Computed values

1. diamond-cubic germanium (Fd-3m), Cu substitutional, at the measured lattice, charge -1, spin 1, about C3v symmetry, nucleus: Ge with 4 Ge at 2.45 Å, 6.2 Å from the atom with the most spin, mean of 3 alike: hybrid DFT (HSE06) (remark: the ground state is unsure; probably depends on the cell's size; sensitive to the k-mesh; the isotropic part lacks core polarization) ⁷³Ge A-tensor principal component with the smallest absolute value -1.10 MHz, ⁷³Ge hyperfine principal value A<sub>2</sub> (ordered by magnitude) -1.16 MHz, largest-magnitude principal value of the ⁷³Ge hyperfine tensor -3.02 MHz